Formula & Symmetry & System & Theory & Remark & Result \\
\hline
Ga3 In1 S3 Se1 & P3m1 & iodine on the selenium site (ISe), 1 out of 4 & LDA & - & computed gap between filled and empty levels 0.000 eV \\
Hf1 Se6 Sn1 Zr1 & - & neutral antisite hafnium on the zirconium sublattice (HfZr) in a sheet, calculated in a cell of 36 atoms & HSE06@PBE & - & computed gap between filled and empty levels 0.917 eV \\
Mo4 S1 Se4 Te3 & P3m1 & scandium on the molybdenum site (ScMo) (site 1 of 4), 1 out of 12 & LDA & - & computed gap between filled and empty levels 0.000 eV \\
Hg6 S1 Se2 Te3 & P3m1 & neutral selenium monovacancy (VSe) (site 1 of 2), calculated in a cell of 36 atoms & PBEsol+D3(BJ) & - & computed gap between filled and empty levels 0.000 eV \\
PbSnSSe & R3m & Li substituting for Sn, 25% Li & GGA-PBE & - & computed gap between filled and empty levels 0.000 eV \\
PtS2 & P-3m1 & Cl substituting for S, under -0.8% of biaxial strain in the (0001) plane, 1 in 18 & GGA-PBEsol & - & computed gap between filled and empty levels 0.000 eV \\
Ge1 Si1 & Cm & boron on the silicon site (BSi) (site 4 of 5), 1 out of 15 & GGA-PBEsol & - & computed gap between filled and empty levels 0.000 eV \\
LaAuO2 & R-3m & Ni substituting for Au, 25% Ni & HSE & - & computed gap between filled and empty levels 1.392 eV; net spin moment of the cell 1 μB; largest spin moment on one atom 0.978 μB \\
As2 Ga1 In3 Sb2 & R3m & neutral antisite arsenic on the indium sublattice (AsIn) (next to 3 As and 1 Sb), calculated in a cell of 32 atoms & GGA-PBE & - & computed gap between filled and empty levels 0.000 eV \\
Mo1 Se1 Te1 & P-6m2 & neutral selenium monovacancy (VSe), calculated in a cell of 24 atoms & rev-vdW-DF2 & - & computed gap between filled and empty levels 0.041 eV \\
Pb3 Se1 Sn1 Te3 & P4/mmm & - & GGA-PBEsol & doubtful & computed gap between filled and empty levels 0.095 eV \\
Al3 In1 N4 & P3m1 & neutral nitrogen monovacancy (VN) (site 2 of 4), calculated in a cell of 32 atoms & HSE & - & computed gap between filled and empty levels 0.000 eV \\